Computed values

Ni$_2$MoO$_5$ (I4$_1$/amd) by r2SCAN+U => density ρ 4.78 g cm⁻³, energy relative to competing phases 136 meV atom⁻¹
Ba4MnO5 (Pmmn) by r2SCAN+U => density ρ 5.90 g cm⁻³
K$_2$MnBr$_6$ (Fm$\bar{3}$m) by r2SCAN+rVV10 => density ρ 3.89 g cm⁻³, energy relative to competing phases -30 meV atom⁻¹, E$_{coh}$ 2.93 eV atom⁻¹
Ti$_3$Ru (Pm$\bar{3}$n) by DFT (PBE) => density ρ 6.43 g cm⁻³, energy relative to competing phases 109 meV atom⁻¹, E$_{coh}$ 5.92 eV atom⁻¹, electronic DOS g(E$_F$) 1.29 per eV per atom